Crystal	Symmetry	System	Theory	Remark	Result
scandium zirconium titanium arsenide (ScZrTi2As2)	I4mm	-	LDA	-	volume per atom 16.7 Å^3/atom
InAl2P2N	I-4m2	-	PET-OMat-S (machine-learned potential)	-	C44 51.66 GPa; Poisson's ratio (Hill) 0.294; empirically estimated Vickers hardness 6.607 GPa; aggregate compressional wave velocity VP 6.345 km s⁻¹; transverse sound velocity vt of the polycrystalline aggregate 3.428 km s⁻¹; θD from elastic constants 433.1 K
ordered BiAsS0.5Te2.5	R3m	at the lattice parameters of Bi2Sb2STe5	rVV10	without LO-TO splitting	highest Γ-point phonon frequency 188 cm^-1
MgLaAg2Ga2 intermetallic	P-3m1	-	PET-MAD-S 1.6 (machine-learned potential)	-	volume per atom 21.0 Å^3/atom
HfPtNiZn	F-43m	+2% biaxial strain in the (111) plane, other dimensions held	HSE12+SOC	-	DOS within ~0.2 eV of EF 0.423 states/eV per atom; average Fermi velocity 6.669 10⁵ m/s; elastic strain energy 14.30 meV/atom; mean in-plane normal stress in the tension-positive convention 7.204 GPa
barium lanthanum hafnium oxide (BaLaHf2O5)	P4/mmm	-	MACE-MPA-0 (machine-learned potential)	-	min. optical phonon freq. at Γ (imag. as negative) 73.71 cm^-1
TiSiC2	P-4m2	+1% [001] uniaxial strain	r2SCAN	-	elastic strain energy 0.844 meV/atom; axial stress under uniaxial loading (tensile positive) 2.392 GPa
MgTa2O6	P42/mnm	+0.8% uniaxial strain along [110]	r2SCAN	without LO-TO splitting	highest Γ-point phonon frequency 885 cm^-1